DFT results

With DFT-PBEsol, we obtain for a (001) thin film of protactinium carbide (PaC2) (ca. 9 Å thick, outermost carbon exchanged for silicon) a workfunction of 5.04 eV.

Calculations on the (100) ordered W0.5Mo0.5GeSi surface [C2/m] (film thickness 16.0 Å) with DFT-r2SCAN yield a workfunction of 4.56 eV.

With DFT-r2SCAN, we obtain for the (100) facet of tungsten molybdenum nitride (WMoN) [I-4m2] (film thickness 6.3 Å) a workfunction of 3.99 eV.

Calculations on the (110) D03 Fe3Si surface (film thickness 7.9 Å) with DFT-PBEsol yield a workfunction of 4.86 eV.

Calculations on a (100) thin film of ordered Hf0.5Ti0.5Ge0.5Si1.5 (thickness ≈ 9 Å, indices referred to the ordered cell, Pt substituted for the outermost Ge) with DFT-PBE yield a workfunction of 4.16 eV.

With WC, we obtain for the (110) GeMoSi surface [I4mm] (film thickness 9.1 Å) a workfunction of 4.30 eV.

Calculations on the (100) facet of scandium ruthenium carbide (Sc3RuC4) [Immm] (film thickness 8.2 Å) with DFT-r2SCAN yield a workfunction of 3.58 eV.

With DFT-PBE, we obtain for a (101) film of NiFe (about 10 Å thick ({111} on the underlying cubic axes)) a workfunction of 4.88 eV.